[HISS] α-Al2O3 (R-3c), Ga on Al's site next to interstitial H, net spin 1 μB at charge -2 and 0 μB at charge -3, in a metastable form at charge -2 (remark: it has rearranged away from the named sites; the pair isn't bound at some charges; such values missed their lab check): emission FWHM at 0 K for hole capture in charge state -3 = 0.84 eV